crystal; symmetry; case; method; result
Pb27Ti2TaO33 (lead titanium tantalum oxide); P1; -; r2SCAN+rVV10; magnetic moment 0.0 μB per atom
NaMn6P7O24; P21/m; neutral O-site vacancy; r2SCAN+U; change of the net moment by a vacancy 0.00 μB